Calculated properties

| formula | space group | system | method | remark | result |
|---|---|---|---|---|---|
| (1 1 0)-oriented AuNbZr2 surface | P4/mmm | 4.8 Å film | DFT-PBEsol | - | surface energy γ 1.73 J/m^2 |
| Y2ScIn3Se6 | C2/m | Gd substituting for Y, 1 in 6 | DFT-r2SCAN | - | substitutional energy 0.18 eV |
| (11-20)-oriented PPdSr surface | P-6m2 | 6.1 Å film | MS-PBEl | doubtful: it includes the strain energy of another functional's geometry | surface energy γ 1.01 J/m^2 |
| LiBeAs | P63mc | (11-20) surface, 7.7 Å film | DFT-r2SCAN | - | surface energy γ 0.83 J/m^2 |
| Pt3GaO8 | R-3m | neutral Ga-on-Pt antisite, 24-atom cell | DFT (LDA) | - | density of states N(E) averaged over approximately EF ± 0.4 eV 0.661 states/eV per atom |
| CoMoO6Te | P21212 | free-standing 2D crystal, 2 layers | DFT-HSE06 | not the ground state | ionization energy 7.89 eV |
| hexagonal zinc sulfide | - | Ag_{Zn}, 1 in 18 | DFT-r2SCAN | doubtful | cell spin magnetic moment 0.414 μ_B; largest on-site spin moment 0.075 μ_B |
| MgCN2 | R-3m | Pb substituting for Mg, 25% Pb | DFT-PBEsol | - | calculated width of the largest electronic gap close to EF 2.343 eV; calculated energy gap between occupied and unoccupied states 2.343 eV |
| USiS | P4/nmm | (100) surface, 3.7 Å film | DFT-PBEsol | - | surface energy γ 1.42 J/m^2 |
| (1 1 0)-oriented Ag4CoSc5 surface | P4/mmm | 4.6 Å film | DFT (LDA) | - | density of states N(E) averaged over approximately EF ± 0.2 eV 0.983 states/eV per atom; largest on-site spin moment 0.001 μ_B |
| IrNi2 | I4/mmm | - | DFT-HSE06 | - | density of states N(E) averaged over approximately EF ± 0.2 eV 0.915 states/eV per atom; ⟨vF⟩ 4.849 10⁵ m/s |
| ordered SrSe0.8Te0.2 | I4/m | Sb_{Se}, 1 in 16 | optB88-vdW | doubtful: differences from other cells or methods may come from unequal k-meshes, smearings or other settings | largest on-site spin moment 0.251 μ_B |
| Au3SnSb2 | Fmmm | - | DFT-r2SCAN | - | density of states N(E) averaged over approximately EF ± 0.4 eV 0.395 states/eV per atom; isotropic shear modulus μ (Hill approximation) 22.20 GPa; VRH Young's modulus 61.22 GPa; νH 0.379; polycrystalline longitudinal elastic wave velocity vl 3.167 km s⁻¹; vt (polycrystal) 1.398 km s⁻¹ |
| Al4Au2SiY | P4/nmm | neutral Si_{Au} (5-fold site), 32-atom cell, from the pure elements | DFT-HSE06 | doubtful: it includes the strain energy of another functional's geometry | energy of formation 2.44 eV |
| NiRh | I41/amd | neutral H_{i}, 36-atom cell | DFT-r2SCAN | - | density of states N(E) averaged over approximately EF ± 0.4 eV 1.516 states/eV per atom |
| Al3Ga4Sb7 | P1 | Zn_{Al} (site 1 of 2), 1 in 6 | mBEEF | doubtful: it includes the strain energy of another functional's geometry | substitutional energy 0.71 eV |